{"compound": "fourth transition state in the aqueous cleavage of the Si-N bond of Si(NH2)2F-NHSiH3 (a cluster model of silicon nitride) by F⁻", "system": "3 further explicit waters, etchant at 1 mol/L, associative path; at this point: H transfer", "method": "B3LYP-D4/C-PCM", "distance between the central Si and the leaving N [Å]": 1.931, "magnitude of the unstable-mode frequency [cm-1]": 999}